Computed values

formula & symmetry & system & theory & remark & result \\
\hline
Sr₂Sc₂O₅ & C2/m, #12 & - & HSE06 & - & calculated width of the largest electronic gap close to EF 5.234 eV; calculated gap between the highest occupied and lowest unoccupied levels 5.234 eV \\
NbZrTi₂As₂ & Cmcm, #63 & - & HSE06 & - & volume per atom 16.7 A^3/atom \\
Mg3RhPd2Ga3 & P-62m & Sn substituting for Mg, 1 in 9 & LDA & - & DOS near EF (about ±0.4 eV) 0.388 states/eV per atom \\
NbWS₃Se & - & point defect Sb(Se) in a sheet, 1 of 6 replaced & HSE06 & doubtful & vacuum work function 6.03 eV \\